Computed values

MACE-MPA-0 (machine-learned potential) run on Ba4N2HCl [R-3m] finished: cell volume per atom = 26.6 Å³ per atom
TPSS run on PbTaO3 [Pm-3m] finished: electronic density of states near the Fermi level (within about 0.2 eV) = 0.424 states/eV per atom
DFT-HSE06 run on sphalerite ZnTe, +2.4% uniaxial strain along [110] finished: calculated energy band gap = 2.11 eV [lab value: unstrained ZnTe (F-43m): band gap 2.26 eV (298 K)]
DFT-r2SCAN run on Be4ZnS5 [R3m] finished: calculated direct gap Eg,dir = 4.167 eV